According to r2SCAN meta-GGA, the Zr_Hf defect in monoclinic hafnium dioxide (spin state with total moment 0 μB for defect charge 0 and 1 μB for defect charge -1) (remark: one charge would lose its carrier to a band; from an extrapolated curve; such values missed their lab check) has a reorganisation energy λ for q = -1, starting at the q = 0 equilibrium geometry of 0.48 eV and a S_HR in charge state -1, from the geometry of charge state 0 of 12.

At the HSE06 hybrid DFT level, the V_Al defect in alpha-aluminium oxide (spin magnetic moments of 2 and 3 μB in charge states +1 and 0, respectively, metastable in charge state +1) (remark: may be a broken-symmetry spin state; the spin is unsure; such values missed their lab check) shows a reorganisation energy λ for q = +1, starting at the q = 0 equilibrium geometry of 1.08 eV, a S_HR in charge state +1, from the geometry of charge state 0 of 16, an effective harmonic phonon energy of the q = +1 potential energy curve in the +1/0 configuration coordinate diagram of 57 meV, a reorganisation energy λ for q = 0, starting at the q = +1 equilibrium geometry of 1.07 eV, a S_HR in charge state 0, from the geometry of charge state +1 of 15 and an effective harmonic phonon energy of the q = 0 potential energy curve in the +1/0 configuration coordinate diagram of 61 meV.